Simulation summary

| compound | space group | case | functional | remark | result | measured |
|---|---|---|---|---|---|---|
| MoNb5HfN7 | I4mm | - | MACE-MPA-0 (machine-learned potential) | - | lowest zone-centre optic mode frequency (negative when imaginary) 49.06 1/cm | - |
| Sc2Ge2S7 | C2/m | - | MACE-MPA-0 (machine-learned potential) | - | lowest zone-centre optic mode frequency (negative when imaginary) -181.8 1/cm | - |
| Zn7CdS7Se | P3m1 | - | PET-MAD-S 1.6 (machine-learned potential) | - | lowest zone-centre optic mode frequency (negative when imaginary) 25.75 1/cm | - |
| BiPTe | Pnma | - | PET-MAD-S 1.6 (machine-learned potential) | - | lowest zone-centre optic mode frequency (negative when imaginary) 31.27 1/cm | - |
| Hf4B2GeZn | P-6m2 | - | PET-MAD-S 1.6 (machine-learned potential) | - | lowest zone-centre optic mode frequency (negative when imaginary) 49.50 1/cm | - |
| BiIn4S3 | I4/mmm | - | PET-MAD-S 1.6 (machine-learned potential) | - | lowest zone-centre optic mode frequency (negative when imaginary) -75.42 1/cm | - |
| Pb4GeSTe4 | I4mm | - | PET-OMat-S (machine-learned potential) | - | lowest zone-centre optic mode frequency (negative when imaginary) -72.63 1/cm | - |
| PtNbSSe3 | P3m1 | - | rVV10 | - | lowest zone-centre optic mode frequency (negative when imaginary) 27.01 1/cm | - |
| Ag2Te3 | Fdd2 | - | PBEsol | - | lowest zone-centre optic mode frequency (negative when imaginary) 19.52 1/cm | - |
| strontium hexaboride | Pm-3m | under uniaxial strain of -0.75% in the [110] direction | r2SCAN | - | lowest zone-centre optic mode frequency (negative when imaginary) 167.1 1/cm | - |
| COSe | R3m | (10-10) plane strained biaxially by +1.5% | HSE06+D3 | - | lowest zone-centre optic mode frequency (negative when imaginary) 72.05 1/cm | - |
| Sb2TeO6 | Cmce | - | MACE-MPA-0+D3(BJ) (machine-learned potential) | - | lowest zone-centre optic mode frequency (negative when imaginary) -110.1 1/cm | - |
| Pb2In | I4/mmm | - | LDA | - | lowest zone-centre optic mode frequency (negative when imaginary) 22.78 1/cm | - |
| Ti3Rh4Ni | P4/mmm | - | PET-OMat-S (machine-learned potential) | - | lowest zone-centre optic mode frequency (negative when imaginary) 83.10 1/cm | - |
| K5HBr4 | R-3m | - | PBEsol | - | lowest zone-centre optic mode frequency (negative when imaginary) 34.63 1/cm | - |
| CB4Cl6O | R3m | at 1.5 GPa | HSE06+D3 | - | lowest zone-centre optic mode frequency (negative when imaginary) 36.99 1/cm | - |
| Sn4Mg4Te3SSe4 | P1 | - | PET-OMat-S (machine-learned potential) | - | lowest zone-centre optic mode frequency (negative when imaginary) 12.55 1/cm | - |
| Fe3Co3Pt4 | P3m1 | - | MACE-MPA-0 (machine-learned potential) | - | lowest zone-centre optic mode frequency (negative when imaginary) 18.07 1/cm | - |
| Si2H2Cl4 | P21/c | at 4 GPa | SevenNet-0+D3(BJ) (machine-learned potential) | - | lowest zone-centre optic mode frequency (negative when imaginary) 41.91 1/cm | - |
| Mo5Ta2 | R-3m | - | PET-OMat-S (machine-learned potential) | - | lowest zone-centre optic mode frequency (negative when imaginary) 139.2 1/cm | - |
| SnGe2SiTe8 | P-4 | - | MACE-MPA-0 (machine-learned potential) | - | lowest zone-centre optic mode frequency (negative when imaginary) 23.69 1/cm | - |
| Sn2In5 | C2/m | - | MACE-MPA-0 (machine-learned potential) | doubtful: it relaxed to a cell whose proportions differ from the given one's by over 8% | lowest zone-centre optic mode frequency (negative when imaginary) 32.23 1/cm | - |
| Pb2GaNiO6 | R3 | - | CHGNet 0.3.0 (machine-learned potential) | - | lowest zone-centre optic mode frequency (negative when imaginary) 72.03 1/cm | - |
| Ba2CdWO6 | Fm-3m | on the lattice of Ba2MnWO6 | r2SCAN | - | lowest zone-centre optic mode frequency (negative when imaginary) -98.56 1/cm | - |
| HgClI | P2_1/m | - | rev-vdW-DF2 | - | lowest zone-centre optic mode frequency (negative when imaginary) 26.97 1/cm | - |
| CdHgBeS3 | Imm2 | - | MACE-MPA-0 (machine-learned potential) | - | lowest zone-centre optic mode frequency (negative when imaginary) 28.11 1/cm | - |
| ScIn3O6 | R-3 | - | PBEsol | - | lowest zone-centre optic mode frequency (negative when imaginary) 89.75 1/cm; direction-averaged optical dielectric constant 4.796; n_∞ (orientational average) 2.190; n_e − n_o -0.036 | - |
| Rh2MnY | P4/mmm | - | PBEsol | - | lowest zone-centre optic mode frequency (negative when imaginary) 102.5 1/cm | - |
| Sr2TeI2 | R-3m | - | rVV10 | - | lowest zone-centre optic mode frequency (negative when imaginary) 45.75 1/cm | - |
| TlGaSSe | P3m1 | - | r²SCAN+D3(BJ) | - | lowest zone-centre optic mode frequency (negative when imaginary) 46.83 1/cm | - |
| Ag3Pt4Ni | P3m1 | - | MACE-MPA-0 (machine-learned potential) | - | lowest zone-centre optic mode frequency (negative when imaginary) 18.30 1/cm | - |
| dicesium uranyl tetrachloride | C2/m | under biaxial strain of +4.5% in the (010) plane, other dimensions fixed | r2SCAN | - | lowest zone-centre optic mode frequency (negative when imaginary) 24.59 1/cm; direction-averaged optical dielectric constant 2.590; n_∞ (orientational average) 1.609 | unstrained Cs2UO2Cl4 (C2/m): refractive index 1.674 (at 589 nm, middle principal value) |